Simulation summary

PZT 40/60(100) slab (No. 25), Zr2Ti3O10-terminated, with Pb5O5 beneath, from the bulk band edges by hybrid DFT (HSE06) => electron affinity 2.56 eV
Mg2Ge3O8 (C2/m), (110) surface, ending in O over O and Mg, from the bulk band edges by hybrid DFT (HSE06) => electron affinity 3.51 eV
BiAsSe3(0001) slab (No. 160), Se-terminated, with As beneath, from the bulk band edges by r2SCAN+rVV10 => electron affinity 5.04 eV
Rb2SnAs2(130) slab (No. 72), Rb-terminated, with a half layer of As and As beneath, from the bulk band edges by hybrid DFT (HSE06) => electron affinity 1.25 eV
CuMg2GaS4 (I-42m), (001) surface, ending in half a plane of CuGa over 2 S, from the bulk band edges by DFT (r2SCAN) => electron affinity 3.58 eV
Bi2NiTiO6(11-20) slab (No. 146), O-terminated, with a half layer of O and O beneath, from the bulk band edges by r2SCAN+U => electron affinity 3.19 eV
BiN2F3(001) slab (No. 11), N-terminated, with N and 2 F beneath, from the bulk band edges by r2SCAN+rVV10 => electron affinity 2.98 eV
Ag2HgGeSe2S2(010) slab (No. 42), terminated by a half layer of Ag, with Se beneath, from the bulk band edges by hybrid DFT (HSE06) => electron affinity 5.63 eV
cobalt phosphoselenide(001) slab (No. 61), Se-terminated, with Co beneath, from the bulk band edges by hybrid DFT (HSE06) => electron affinity 4.07 eV
BaCa(O2)2(001) slab (No. 2), terminated by a half layer of O, with CaO2 beneath, from the bulk band edges by DFT (r2SCAN) => electron affinity 1.41 eV
Pd(SO4)2(010) slab (No. 12), terminated by 2 O, with PdS2O4 beneath, from the bulk band edges by hybrid DFT (HSE06) => electron affinity 6.65 eV
CaBe2As2 (P-3m1), (10-12) surface, ending in As over Be, from the bulk band edges by DFT (r2SCAN) => electron affinity 3.38 eV
Sr4ScMoO8(001) slab (No. 10), terminated by 2 O, with 2 Sr beneath, from the bulk band edges by r2SCAN+U => electron affinity 2.16 eV
chalcopyrite GaAlAs2(102) slab (No. 122), GaAlAs2-terminated, with GaAlAs2 beneath, from the bulk band edges by hybrid DFT (HSE06) => electron affinity 3.49 eV
Cu2ZrTe2Se(100) slab (No. 12), Cu-terminated, with TeSe beneath, from the bulk band edges by DFT (r2SCAN) => electron affinity 4.26 eV
AlGeTe3 (P-31m), (10-11) surface, ending in Te over Al, from the bulk band edges by r2SCAN+rVV10 => electron affinity 4.22 eV
gadolinium scandium oxide(100) slab (No. 62), terminated by 2 O, with GdO beneath, from the bulk band edges by DFT (r2SCAN) => electron affinity 1.78 eV
Bi2GeS4(001) slab (No. 62), terminated by 2 S, with Ge beneath, from the bulk band edges by r2SCAN+rVV10 => electron affinity 5.08 eV
SrMg2P2 (P-3m1), (0001) surface, ending in Mg over P, from the bulk band edges by hybrid DFT (HSE06) => electron affinity 2.07 eV
AgAlTeS(110) slab (No. 9), Ag-terminated, with Te beneath, from the bulk band edges by hybrid DFT (HSE06) => electron affinity 3.28 eV
Ba2Ca2BiSbS(112) slab (No. 107), terminated by a half layer of S, with Bi beneath, from the bulk band edges by r2SCAN+rVV10 => electron affinity 3.35 eV
Ag2Al2Se3S(110) slab (No. 5), S-terminated, with Al beneath, from the bulk band edges by DFT (r2SCAN) => electron affinity 4.19 eV
glaserite-type Cs3NaMo2O8(01-11) slab, terminated by a half layer of Cs, with O beneath, from the bulk band edges by DFT (r2SCAN) => electron affinity 0.38 eV
SrSi2O5(110) slab (No. 64), terminated by a half layer of Si2O4, with SrSiO3, SrSiO3 and Si2O4 beneath, from the bulk band edges by DFT (r2SCAN) => electron affinity 1.72 eV
BaLa2ZnS5(112) slab (No. 140), terminated by a half layer of Zn2S2, with S beneath, from the bulk band edges by hybrid DFT (HSE06) => electron affinity 3.62 eV
double perovskite Ba2TmNbO6(111) slab, terminated by a half layer of Tm, with BaO3 beneath, from the bulk band edges by DFT (r2SCAN) (remark: 4f levels left out) => electron affinity -0.28 eV
gadolinium orthoaluminate(121) slab (No. 74), terminated by 2 O, with O beneath, from the bulk band edges by hybrid DFT (HSE06) => electron affinity 1.97 eV
Sr3CuIrO6(110) slab (No. 15), Cu-terminated, with O beneath, from the bulk band edges by hybrid DFT (HSE06) => electron affinity 2.90 eV
SrCuPS4(112) slab (No. 82), S-terminated, with SrCuP beneath, from the bulk band edges by r2SCAN+rVV10 => electron affinity 3.39 eV
Sr9Cu2Zn4O14(001) slab (No. 12), Zn-terminated, with O beneath, from the bulk band edges by DFT (r2SCAN) => electron affinity 2.01 eV
scheelite-type potassium tetraoxotechnetate(VII), (001) surface plane, terminated by 2 O, with KTc beneath, from the bulk band edges by hybrid DFT (HSE06) => electron affinity 3.97 eV
Ba3GeO5(100) slab (No. 130), Ba-terminated, with O beneath, from the bulk band edges by DFT (r2SCAN) => electron affinity -0.44 eV